Sc3Y (space group #194) by r²SCAN → volume per atom 27 Å3/atom
Cd3MgSe6Zn2 (space group #156), ε_biax = +2.4% in the (11-20) plane, all other strains zero by r²SCAN → computed E_gap 1.2 eV
Ge3LaOs (space group #107) by optB88-vdW+U → density of states within about 0.2 eV of the Fermi energy 0.406 states/eV per atom
MgMn2Hg2Te5 (space group Imm2) by MACE-MPA-0 (machine-learned potential) (remark: not the ground state) → bulk modulus B 39 GPa
ordered CaPd2Si0.5Ge0.5Sb (space group #38) by GGA-PBEsol → density of states within about 0.2 eV of the Fermi energy 0.449 states/eV per atom, Hill-averaged shear modulus G_H 23.54 GPa, E_VRH 65.14 GPa, VRH Poisson's ratio 0.384, longitudinal sound velocity v_l (polycrystalline) 4.195 km s⁻¹, transverse wave speed c_T in a polycrystalline solid 1.822 km s⁻¹
Cl6Cs2FeNa double perovskite by B1WC → magnetic moment per atom 0.5 μB/atom
BiO8SbV2 (space group #3), (100) biaxial strain, ε = +4.5% by r²SCAN (remark: without LO-TO splitting) → top zone-centre optical mode 904 cm⁻¹
SnSi3 (space group P2/m) by GGA-PBEsol → computed E_gap 0.0 eV